Simulation summary

LDA run on Cd2MnSeTe2 (#44), -1% biaxial strain parallel to (001) finished: magnetic moment = 0.83 μB per atom
PBE run on WMo2ReS8 (#156), -1% biaxial strain parallel to (0001) finished: magnetic moment = 0.00 μB per atom
PBE+U run on Eu2MoB2 (#62) finished: magnetic moment = 2.85 μB per atom
AM05 run on Heusler Ni2MnGe (#225) finished: magnetic moment = 0.98 μB per atom
PBE run on SnGeRhVTe6, freestanding sheet, +2.4% in-plane biaxial strain finished: magnetic moment = 0.20 μB per atom
PBEsol run on FeCoAu (#25) finished: magnetic moment = 1.53 μB per atom
rVV10 run on PtMn3 (#221) (remark: not the ground state) finished: magnetic moment = 0.54 μB per atom
r²SCAN run on Co3Fe (P4/mmm), on the lattice of Pt3Fe finished: magnetic moment = 1.44 μB per atom